Computed values

K2H2SSe (space group Pm); rSCAN; hole conductivity effective mass (directional harmonic mean): 0.992 mₑ
calcium lanthanum bismuth oxide Ca2LaBiO6 (space group C2/m); r2SCAN; hole conductivity effective mass (directional harmonic mean): 1.574 mₑ
silver copper aluminum telluride AgCuAl2Te4 (space group I-42m); r2SCAN; hole conductivity effective mass (directional harmonic mean): 0.289 mₑ
mercury zinc telluride HgZn2Te3 (space group Imm2); r2SCAN; hole conductivity effective mass (directional harmonic mean): 0.169 mₑ
ordered Cs0.5Rb0.5NaS (space group P4mm); SG4; hole conductivity effective mass (directional harmonic mean): 1.257 mₑ; shear modulus (VRH average): 11.48 GPa; polycrystalline Young's modulus (Hill): 29.39 GPa; C11: 42.08 GPa; C12: 7.35 GPa
HfSnSi2O8 (space group I-4m2); SG4; hole conductivity effective mass (directional harmonic mean): 2.267 mₑ
TiSiC2 (space group P-4m2); PBEsol; hole conductivity effective mass (directional harmonic mean): 1.182 mₑ; shear modulus (VRH average): 57.26 GPa; polycrystalline Young's modulus (Hill): 156.0 GPa; C11: 357.9 GPa; C12: 67.38 GPa
Be3SO2 (space group Cmc2_1); vdW-DF3-opt2 (remark: doubtful); hole conductivity effective mass (directional harmonic mean): 1.542 mₑ